optB88-vdW run on RuCuAl2 (Fm-3m) finished: E_f = -0.40 eV per atom
LDA run on AgCuZnSiS4 (I-4) finished: E_f = -0.60 eV per atom
MACE-MPA-0 (machine-learned potential) run on FeRhCu4 (Amm2) finished: E_f = 0.06 eV per atom
HSE06 run on Zn3SnS2Se2 (Cmmm) finished: E_f = -0.47 eV per atom
N12 run on KInO2 (P63/mmc) finished: E_f = -1.54 eV per atom
LDA run on Sn2Zn3SeTe4 (R-3m) (remark: doubtful: it includes the strain energy of another functional's geometry) finished: E_f = -0.17 eV per atom
vdW-DF3-opt2 run on Zn3Ge (Pm-3m) finished: E_f = 0.13 eV per atom
SCAN run on AgIrS2 (R-3m) (remark: doubtful: it includes the strain energy of another functional's geometry) finished: E_f = -0.38 eV per atom
PET-OMat-S (machine-learned potential) run on YScAg4 (Cmmm) finished: E_f = -0.32 eV per atom
PBEsol run on Mg2Zr2Li (I4/mmm) finished: E_f = 0.17 eV per atom
r2SCAN run on La6P2SeS3 (C2) finished: E_f = -2.26 eV per atom
r2SCAN run on CdHgZn3S5 (R3m) finished: E_f = -0.77 eV per atom
HSE06 run on CsTlLi2Sn2S4 (Cm) (remark: doubtful: it relaxed to a cell whose proportions differ from the given one's by over 8%) finished: E_f = -0.86 eV per atom
PET-OMat-S (machine-learned potential) run on Pt5AlSi (P4/mmm) finished: E_f = -0.70 eV per atom
PBEsol run on Ti3N4 (Pnma) finished: E_f = -1.49 eV per atom
TPSS run on Li2MgPbSe3S (P1) finished: E_f = -0.91 eV per atom